First-principles data

Crystal & System & Functional & Remark & Electron affinity χ [eV] \\
\hline
Bi2 Ge2 Se5 & freestanding sheet & HSE & - & 4.80 \\
Bi1 Ge1 Sc1 Te4 & freestanding sheet, +0.5% biaxial strain in its plane & HSE & doubtful & 4.97 \\
GeSb2Te4 & sheet, -2% uniaxial strain along a shortest lattice vector & r²SCAN & doubtful: the k-points may have missed a band edge, or a crossing of bands & 4.62 \\